First-principles data

Compound	Symmetry	Case	Theory	Work function φ [eV]
MgIn2	I4/mmm	(001) surface	r2SCAN+rVV10	4.41
YAu3	Cmcm	(131)-oriented surface	DFT-r2SCAN	4.05
MgPd4	P2_13	(100)-oriented surface	DFT-r2SCAN	4.32
Cr2RhPt2	I4/mmm	(001) surface	DFT-r2SCAN	5.01
TiFe2Co2Ni	P4/nmm	(201)-oriented surface	DFT-r2SCAN	4.28
Rh2GaAl	Fm-3m	(211) surface	DFT-r2SCAN	4.52
Ni8GeSi7	P-1	(10-1) surface, no spin	DFT-r2SCAN	4.64
Li2CuAl4Si2	I4/mmm	(001)-oriented surface	DFT-r2SCAN	3.29
manganese(II) antimonate	P4_2/mnm	(101)-oriented surface	DFT-r2SCAN	5.56
BaYGe	Pnma	(201)-oriented surface	DFT-r2SCAN	2.70
Li2Sc6Sb3Te6	C2/m	(001)-oriented surface	DFT-r2SCAN	4.03
LiAl3	I4/mmm	(213)-oriented surface	DFT-r2SCAN	3.77
Hf3NiPt2	C2/c	(310) surface, no spin	DFT-r2SCAN	4.12
Ta15C13	Immm	(130) surface	DFT-PBEsol	3.74
CsSc4SnO2Te2	P-3m1	(0001)-oriented surface	DFT-r2SCAN	2.26
BaPdAs	P6_3/mmc	(11-24)-oriented surface	DFT-r2SCAN	3.28
TiTa3S6	P6_322	(0001)-oriented surface	r2SCAN+rVV10	3.89
PdPtCdPb	Cmcm	(151)-oriented surface	DFT-r2SCAN	4.42
CaNb2O4	Cmcm	(110) surface	DFT-r2SCAN	3.69
Sc2WOs3	P-3m1	(0001) surface	DFT-r2SCAN	3.34
Sr2Pt6Si	R-3m	(10-11) surface	DFT-r2SCAN	3.71
Mo2ReAl	Fm-3m	(111)-oriented surface	DFT-r2SCAN	4.49
Ta2WB2	P4/mbm	(111)-oriented surface	DFT-r2SCAN	4.64
Zr5Al13Ge2	Immm	(101)-oriented surface	DFT-r2SCAN	3.79
Ti8P9	C2/m	(13-3)-oriented surface	DFT-r2SCAN	4.33
Ni6Pb3As5	P-3m1	(0001) surface, no spin	DFT-r2SCAN	4.21
GaZr4P2Te4	Pmma	(100)-oriented surface	DFT-r2SCAN	4.21
Y5Rh4	Pnma	(101) surface	DFT-r2SCAN	3.22
Fe4Co	I4/mmm	(110)-oriented surface	DFT-r2SCAN	4.91
RbGd2H2S2	P6_3/mmc	(0001)-oriented surface	DFT-r2SCAN	1.82
TlSc5S6	P-3m1	(0001) surface	DFT-r2SCAN	2.50
Pb3Zr6N4	P-6m2	(0001)-oriented surface	DFT-r2SCAN	4.67